Simulation summary

Within r2SCANh, Lu3Ga2Al3O12 garnet is found to have a computed Eg of 6.1 eV. wurtzite GaN was studied in r²SCAN, where its G equals 114 GPa and its Young's modulus E equals 287 GPa. In the lab, GaN (P63mc) shows a shear modulus of 118 GPa and a Young's modulus of 287 GPa (wurtzite). the La2SbTe3(111) surface [P-4m2, tetragonal] was studied in r2SCAN+rVV10, where its work function Φ equals 4.2 eV. MgCdZn2Sb4 [P2_1, monoclinic] was studied in r²SCAN, where its net spin moment equals 0.0 μB/atom. the SrCu2Ga(10-14) surface [R-3m, rhombohedral] was studied in GGA-PBEsol, where its work function Φ equals 3.2 eV. FeAlN2 [P-4m2, tetragonal] was studied in r²SCAN, where its net spin moment equals 0.0 μB/atom. CoAl3O6 [R3, rhombohedral] was studied in r2SCAN+rVV10, where its compression modulus equals 263 GPa. Ge2As2Se5 [P-3m1, trigonal] was studied in HSE06 with spin-orbit coupling where it matters, at 300 K, where its HSE06 electron DOS mass equals 1.15 mₑ. ZnNi4O5 [C2/m, monoclinic] was studied in r2SCAN+U, where its Λ50 (r2SCAN+U phonon BTE, 300 K) equals 117.4 nm and its Γ_4ph/Γ_total of heat-carrying phonons at 300 K (r2SCAN+U, BTE) equals 8.2 %. Within r²SCAN, LuV(BO3)2 [R-3, rhombohedral] is found to have a ΔEf of -3.0 eV/atom. Within r2SCAN+U, BaLaNiNbO6 [P2_1/m, monoclinic] is found to have a ρ of 6.59 g/cm3 and an energy relative to competing phases of 57 meV atom⁻¹. Within r2SCAN+U, Li2CrO3 [Fddd, orthorhombic] is found to have a largest atom-resolved magnetic moment of 1.67 μB, a saturation magnetization of 0.00 T and an E(lowest non-FM order) − E(FM) of -16.7 meV per magnetic atom. Within strained cells' levels (r2SCAN, without spin-orbit coupling), ordered Bi2Te2.5S0.5 [R-3m, rhombohedral] (temperature: 300, bands: hse06, carriers: electrons, doping: 19) is found to have a conduction-band deformation potential of 4.6 eV. Within HSE, CsSn3As3 [Pnma, orthorhombic] is found to have a cell volume per atom of 33 Å³/atom. Within r2SCAN, with independent particles, Bi3Rh3O11 [Pn-3, cubic] (gap: HSE06, wavelength: 248, period: 100, width: 30, height: 150) is found to have an index of refraction of the film at 248 nm of 2.86 and a film extinction coefficient at 248 nm of 1.53. dolomite-type BaTi(BO3)2 was studied in r2SCANh, where its computed Eg (direct) equals 3.91 eV, its computed band gap including spin-orbit coupling equals 3.89 eV, its ρ equals 4.20 g/cm3 and its energy relative to competing phases equals -6 meV atom⁻¹.